First-principles data

| compound | space group | functional | electron effective mass [m_e] |
|---|---|---|---|
| TeSeO4 | C2221 | r2SCAN | 1.65 |